Computed values

Q: What does DFT (LDA) give for a niobium-for-yttrium substitution (Nb_Y) in tetragonal YC2 (I4/mmm, no. 139) (1 in 8) (remark: doubtful: it includes the strain energy of another functional's geometry)?
A: The energy of substitution is 2.3 eV.

Task: estimate the DFT-r2SCAN result for a copper-for-silver substitution (Cu_Ag) in silver manganese titanium sulfide (AgMnTiS4) (Imma, no. 74) (1 in 4) (remark: doubtful: it includes the strain energy of another functional's geometry).
Answer: energy of substitution -0.4 eV

Q: What does DFT-PBEsol give for a zinc-for-copper substitution (Zn_Cu) in Cu2Cr3SbS8 (R-3m, no. 166) (1 in 4)?
A: The energy of substitution is -0.7 eV.

Task: estimate the DFT-r2SCAN result for an arsenic-for-phosphorus substitution (As_P) (4-fold site) in lanthanum rhodium phosphide (LaRh2P2) (Fmmm, no. 69) (1 in 12).
Answer: energy of substitution 0.6 eV

Q: What does DFT-PBEsol give for an arsenic-for-nitrogen substitution (As_N) (site 1 of 3) in Ga3AlN3P (Pm, no. 6) (1 in 12)?
A: The energy of substitution is 2.2 eV.

Q: What does rev-vdW-DF2 give for As substituting for Te in 2H-WTe2 (P63/mmc) (1 in 16)?
A: The energy of substitution is 0.6 eV.

Q: What does DFT-PBEsol give for an oxygen-for-carbon substitution (O_C) in yttrium manganese gold carbide (Y2MnAuC) (P4/mmm, no. 123) (1 in 6)?
A: The energy of substitution is -4.6 eV.

Task: estimate the rev-vdW-DF2 result for Pt substituting for Ni (6-fold site) in Sr2CaNi7B2 (C2/m) (1 in 21) (remark: doubtful: it includes the strain energy of another functional's geometry).
Answer: energy of substitution -1.6 eV

Task: estimate the DFT (LDA) result for In substituting for B (next to 1 As and 3 P) in Al3B3P4As2 (Cm) (1 in 6) (remark: doubtful: it includes the strain energy of another functional's geometry).
Answer: energy of substitution -0.4 eV

Q: What does DFT-r2SCAN give for a cadmium-for-indium substitution (Cd_In) in CuInBrI3 (P1, no. 1) (1 in 5)?
A: The energy of substitution is 0.7 eV.

Task: estimate the DFT-HSE06 result for a boron-for-phosphorus substitution (B_P) in zirconium iridium phosphide (ZrIrP) (Pnma, no. 62) (1 in 8).
Answer: energy of substitution 1.5 eV

Q: What does WC give for a cadmium-for-palladium substitution (Cd_Pd) (12-fold site) in strontium palladium phosphide (SrPd3P) (C2/m, no. 12) (1 in 18) (remark: doubtful: it includes the strain energy of another functional's geometry)?
A: The energy of substitution is 0.7 eV.